Fe3Co3PdNi9 [Pm] | HISS | DOS near EF (about ±0.4 eV): 0.233 states/eV per atom | degree of spin polarisation around EF: -17.22 % | maximum local spin moment: 3.372 μ_B
Ba2WInO6 [Fm-3m], neutral O vacancy, 30-atom cell | PBEsol | DOS near EF (about ±0.4 eV): 0.509 states/eV per atom
RuCo2CuAl4 [C2/m], Ni substituting for Co, 1 in 8 | PBEsol | DOS near EF (about ±0.4 eV): 0.416 states/eV per atom
D019 Ti3Sn [P63/mmc], Ir substituting for Sn, 1 in 6 | PBEsol | DOS near EF (about ±0.4 eV): 1.221 states/eV per atom